1. a-InGaZnO4 (low density, 5.53 g/cc), In atom (with a share of the trapped electrons; neighbours O at 2.09, 2.11, 2.23 and 2.39 Å; nearest metal In at 2.87 Å; 3.2 Å from the defect) at interstitial H (charge -1; as a hydroxyl; nearest metals Ga at 2.3 Å, Zn at 2.6 Å, In at 2.8 Å, In at 2.8 Å and Zn at 2.9 Å): r2SCAN (remark: such values missed their lab check, which had only other elements; a learned potential made the glass; it may ionize in a larger cell; metals trap two of the electrons, and in HSE06 such forms are almost never as stable as charge +1; includes a lasting rearrangement of the glass) C_Q(¹¹⁵In) 330 MHz, EFG tensor asymmetry 0.82